monoclinic Ge(SO₃)₂ [P2₁/c] / r2SCAN+SOC / r²SCAN energy gap with spin-orbit interaction: 3.97 eV
α-BP₃N₆ / r2SCAN+SOC / r²SCAN energy gap with spin-orbit interaction: 5.06 eV
orthorhombic calcium diazide [Fddd] / r2SCAN+SOC / r²SCAN energy gap with spin-orbit interaction: 3.90 eV
LiCoS2 [P-3m1] / r2SCAN+SOC / r²SCAN energy gap with spin-orbit interaction: 0.99 eV